First-principles data

formula; system; method; remark; result
Y on Al's site in a stack of amorphous Al2O3 between Mo(110) electrodes with 6.2 more O per nm²; within the amorphous Al2O3 layer, d = 8.5 Å from the electrode's outermost plane, interface 2, 4 O neighbours, 8.9×10¹³ cm^-2; LAK; "one site in one model; the defect moves or rebonds away from this site"; "stable charge state for EF at the electrode Fermi level 0.00 e; number of electrons the electrode gains from the defect, from Bader analysis 0.06; QTAIM atomic charge of Y 2.23 e"
H_O in the TiN(001)/a-Al2O3/TiN(001) stack with 5.2 excess O per nm²; within the amorphous Al2O3 layer, d = 8.8 Å from the electrode's outermost plane, interface 1, 3 Al neighbours, 8.6×10¹³ cm^-2; LAK; "one site in one model; includes another atom's leaving its site"; "stable charge state for EF at the electrode Fermi level 1 e; number of electrons the electrode gains from the defect, from Bader analysis 0.36; QTAIM atomic charge of H -0.82 e"
interstitial N in a stack of monoclinic HfO2(010) between Mo(110) electrodes with 5.6 more O per nm²; in m-HfO2, 10.3 Å from the electrode surface plane at interface 2, areal density 9.4×10¹³ cm⁻²; hybrid DFT (HSE06); one site in one model; "stable charge state for EF at the electrode Fermi level -1 e; number of electrons the electrode gains from the defect, from Bader analysis -0.39; nearest-neighbour distance of the N atom (N–O) 1.490 Å; QTAIM atomic charge of N -0.95 e"